{"formula": "a-InGaZnO (In:Ga:Zn = 1:1:2)", "case": "O atom (bonded to 1 In and 3 Zn at 1.97 to 2.25 Å), defect-free, quenched sample 8", "xc": "r²SCAN with semicore states", "remark": "such values missed their lab check; a learned potential made the glass", "nuclear quadrupole coupling constant C_Q of ¹⁷O [MHz]": 3.21}
{"formula": "fluorinated α-Al2O3(0001), with 5.1 terminal F and 5.1 bridging F per nm²", "case": "recoil ejection of O from the surface, kick along the outward normal to the O atom, which has 3 O-Al bonds to the surface and lies 2.37 Å below the highest atom, 1.37 nm² cell at 0 K", "xc": "HSE06 on r²SCAN geometries", "remark": "not checked against measurements", "energy required to fully detach neutral O without re-optimisation of any atomic positions [eV]": 9.63}
{"formula": "bare Mo(110)", "case": "surface Mo atom (bonded to 10 Mo, and to Br and Ti of the adsorbate; 0.1 Å above the adsorbate-free surface's top heavy atom; one of 2 alike) beside intact adsorbed TiBr4, coverage 0.89 per nm²", "xc": "r²SCAN+rVV10", "remark": "partly dissociated, with a bond stretched by over 18%; at best metastable, as a reacted form is lower", "shortest Mo–Mo bond [Å]": 2.68, "length of the longest molybdenum–molybdenum bond [Å]": 3.20, "Mo(surface)-Br(adsorbate) bond distance [Å]": 2.74, "Mo(surface)-Ti(adsorbate) bond distance [Å]": 3.25}
{"formula": "cubic aluminium phosphide", "sg": "F4̄3m", "case": "substitutional Cd on the Al site at the Al-core 30° Shockley partial, Burgers vector 1/6⟨112⟩, line along ⟨110⟩, glide plane (111), core structure: glide set, with its core atoms paired along the line, one defect per 15.5 Å of line", "xc": "r2SCAN meta-GGA", "remark": "this method missed its lab check in Si; includes the potential of a charged line, which depends on the cell", "Eb to the dislocation (Eb > 0 attractive), EF − E_VBM = 1.04 eV [eV]": 1.15, "Eb to the dislocation (Eb > 0 attractive), EF − E_VBM = 1.85 eV [eV]": 0.16}
{"formula": "reaction AlH3(N(CH3)3)* → AlH2(N(CH3)3)* + H* on Al/Ir-terminated IrAl(110) precovered with 6.8 Cl per nm²", "case": "1.02 nm² cell", "xc": "rev-vdW-DF2", "remark": "this method missed its lab check on clean surfaces' barriers; it may split as it lands; the saddle has no imaginary mode on a rigid slab", "forward barrier Ea,fwd, referenced to the adsorbed reactant [eV]": 0.06}
{"formula": "S diffusion along the coincidence interface of Cu(111) with N-terminated wurtzite AlN(000-1)", "case": "matched at 13:9 surface cells, rotated by 13.9°, AlN strained by -2.2% and -2.2%", "xc": "GGA-PBEsol", "remark": "the same calculation in r2SCAN missed its lab check; an idealized interface; the cell's two interfaces act on each other across the thin layer", "relative energy of substitutional S, referenced to the most stable S state there [eV]": 0.10, "energy of the S_Cu–V_Cu pair relative to the most stable S state there [eV]": 0.35, "energy difference between the S interstitial or interstitialcy and the most stable state of S there [eV]": 0.00}
{"formula": "Si(001)/SiO₂/HfO₂ stack", "case": "O atom (bonded to 1 B at 1.36 Å and 1 Si at 1.67 Å with an angle of 136°; bonded to the added B; 0.3 Å into the Si from the Si/SiO2 interface at the channel's upper face) at a Si dangling bond (backed by two Si and one O) with B in place of the Si (charge 0; 1.0 Å into the Si from the Si/SiO2 interface at the channel's upper face) in a stack", "xc": "HSE06 ΔSCF", "remark": "atoms' shifts narrowly missed their lab check; one small model of the interface; includes this model's interface dipole", "ΔBE of O 1s (reference: mean line inside the a-SiO₂ on top of the channel, defect absent) [eV]": -0.61}
{"formula": "zinc blende AlN with P on 8.33% of the anion sites", "case": "stress-free, Al48P4N44 cell", "xc": "r²SCAN+rVV10", "cell volume per cation [Å3]": 22.04}
{"formula": "polar Pca2₁ Hf₀.₅Zr₀.₅O₂ with cation-site fractions of 6.25% Ga and 6.25% P", "case": "stress-free, one quasi-random Hf14Zr14Ga2P2O64 cell, single domain, axis 1 the long one and 3 along the polarization as counted from fluorite", "xc": "r2SCAN meta-GGA", "remark": "not checked against measurements; functionals disagree widely", "d33 piezoelectric coefficient [pm/V]": -0.3, "effective piezoelectric coefficient d33,f of a clamped film along c [pm/V]": -4.15}
{"formula": "regular Ge-Ge bond near the nitrided GeO₂/Ge(001) interface", "case": "1.1 Å into the Ge from interface 2, at a site bonded to 3 Ge + 1 N", "xc": "r2SCAN meta-GGA", "remark": "one site in one model; one charge is only metastable; the same calculation in HSE06 missed its lab check", "trap energy ET − EV for the +2/0 transition, referenced to the Ge valence band [eV]": -0.72}
{"formula": "NH₂/NH-terminated a-Si₃N₄ (4.3 NH₂ nm⁻², 4.3 NH nm⁻²)", "case": "etch step (*N)2SiF2 + HF(g) + HF(g) → (*N)SiF3 + *NH + HF(g) (HF breaking the Si-N back bond, with a second HF as the proton's relay; once the site has reacted with 1 HF), at the Si that starts bonded to F at 1.59, F at 1.61, N at 1.73 and N at 1.75 Å, whose 1.73 Å bond breaks, 1.16 nm² cell", "xc": "r²SCAN+rVV10", "remark": "not checked against measurements; its edge-sharing tetrahedra may be unusually reactive; one patch of a glass that a learned potential made; one site of one small amorphous model; the surface is metastable, as it has a lower form", "ΔE_rxn with reactants and products at infinite separation [eV]": -0.26, "energy of reaction from infinitely separated reactants to surface-bound products prior to desorption [eV]": -1.05}
{"formula": "m-zirconium oxide", "case": "germanium replacing zirconium neighboring chlorine replacing oxygen, charge 0, spin 1/2, on the O site with 3 Zr at a mean 2.09 Å, about C1 symmetry, nucleus: Zr with 6 O at 2.05 to 2.24 Å and 1 Cl at 2.44 Å, 4.57 Å from the atom with the most spin", "xc": "HSE06 hybrid DFT", "remark": "this charge is never the stable one; the isotropic part lacks core polarization", "b(⁹¹Zr) (axial hf coupling, A∥ = a + 2b) [MHz]": -2.10}